rev-vdW-DF2 gives a sheet of ZrSeHI in R3m (1 layer) (remark: doubtful) an E_vac − E_VBM of 4.7 eV.

HSE06@PBE gives an ultrathin sheet of BiSb3Se4Te2 in Cm (1 layer thick) an E_vac − E_VBM of 5.8 eV.

HSE predicts that the (001) surface plane of wolframite indium niobate (10.3 Å thick film) has an E_vac − E_VBM of 7.8 eV.

HSE12s predicts that the (110) surface plane of lanthanum zirconium telluride LaZrTe3 in C2/m (7.8 Å thick film) has an E_vac − E_VBM of 4.7 eV.

r²SCAN+D3(BJ) gives an ultrathin sheet of magnesium gallium telluride MgGa2Te4 in R-3m (layer count 2) an E_vac − E_VBM of 4.6 eV.

r²SCAN+SOC gives the (100) surface plane of cesium magnesium bromide Cs2MgBr4 in I4/mmm (5.4 Å thick film) an E_vac − E_VBM of 5.8 eV.

r²SCAN gives the (010) surface plane of Ga3AlN2As2 in Cm (5.3 Å thick film) an E_vac − E_VBM of 5.3 eV.

GGA-PBEsol gives the (100) surface plane of MgZn2Se2Te in Imm2 (8.3 Å thick film) an E_vac − E_VBM of 5.7 eV.